With harmonic transition-state theory on r2SCAN+rVV10//rev-vdW-DF2, we obtain for the elementary step IrCl(CO)₃* → IrCl(CO)₂* + CO* on Ir(111) at an B precoverage of 21.3 nm⁻² (1.03 nm² surface supercell) (remark: the same calculation in rev-vdW-DF2 missed its lab check on clean surfaces' barriers; the surface itself rearranges; an adsorbed state may be short-lived; the barrier may be too high, as the path starts above the reactants' lowest state; the search may have missed a lower arrangement of the layer; may be too fast, as any rise to the separated fragments isn't counted) a log₁₀ of the forward rate constant kf (s⁻¹) at 200 °C of 4.3, a log₁₀ of the forward rate constant kf (s⁻¹) at 300 °C of 6.4 and a log₁₀ of the forward rate constant kf (s⁻¹) at 400 °C of 7.8. Calculations on bond cleavage in HCHO* to yield HCO* and H* on Rh(111) with an acetylacetonate adlayer of 1.9 ligands nm⁻² (1.57 nm² cell, acac: acetylacetonate) with harmonic transition-state theory on rev-vdW-DF2 (remark: this method missed its lab check on clean surfaces' barriers) yield a log₁₀ of the forward rate constant kf (s⁻¹) at 200 °C of 12.9, a log₁₀ of the forward rate constant kf (s⁻¹) at 300 °C of 13.0, a log₁₀ of the forward rate constant kf (s⁻¹) at 400 °C of 13.0 and a log10 of the reverse rate coefficient in s⁻¹ per surface site at 300 °C, for unit coverages of the reacting species of 8.5. With harmonic transition-state theory on r2SCAN+rVV10//rev-vdW-DF2, we obtain for the reaction Mo((CH3)3CN)2(NH3)* → Mo((CH3)3CN)2(NH2)* + H* on Mo/N-terminated β-Mo2N(001) (remark: the same calculation in rev-vdW-DF2 missed its lab check on barriers; the program warned about an electronic state) a log₁₀ of the forward rate constant kf (s⁻¹) at 200 °C of 3.3, a log₁₀ of the forward rate constant kf (s⁻¹) at 300 °C of 4.8, a log₁₀ of the forward rate constant kf (s⁻¹) at 400 °C of 5.8 and a log10 of the reverse rate coefficient in s⁻¹ per surface site at 300 °C, for unit coverages of the reacting species of -2.8. Calculations on the Langmuir–Hinshelwood step HCl* + O* → OH* + Cl* on Al/Ru-terminated RuAl(110) with harmonic transition-state theory on RPBE//rev-vdW-DF2 yield a log10 k_fwd (s⁻¹ per site, unit coverages) at 200 °C of 12.8, a log10 k_fwd (s⁻¹ per site, unit coverages) at 300 °C of 12.7, a log10 k_fwd (s⁻¹ per site, unit coverages) at 400 °C of 12.7 and a log10 of the reverse rate coefficient in s⁻¹ per surface site at 300 °C, for unit coverages of the reacting species of 5.8.